We ran hybrid DFT (HSE06) on Si on C's site next to interstitial C in 4H-SiC [P63mc] (4H polytype, charge +1, spin 1/2, on the quasi-cubic site of C, about Cs symmetry, nucleus: C with 4 Si at 1.82 to 1.87 Å, 2.7 Å from the atom with the most spin, mean of 2 alike) (remark: this charge is never the stable one) and found that its isotropic ¹³C hyperfine coupling constant is 13.3 MHz, its b(¹³C) (where A∥ = a + 2b) is 1.94 MHz, its net unpaired spin inside the atomic Voronoi polyhedron is 0.017 electrons, its s-orbital spin population in the atom's PAW sphere is 0.002 electrons and its site-projected net spin of p character (PAW sphere) is 0.007 electrons.

When Os on C's site in C [Fd-3m] (charge +1, spin 1/2, about D2d symmetry, nucleus: C with 4 C at 1.51 to 1.56 Å, 2.59 Å from the atom with the most spin, mean of 8 alike) is calculated with PBEsol on HSE06 geometries (remark: not a gapped ground state in this method), the isotropic ¹³C hyperfine coupling constant is 6.40 MHz, the b(¹³C) (where A∥ = a + 2b) is 1.07 MHz and the net unpaired spin inside the atomic Voronoi polyhedron is 0.007 electrons.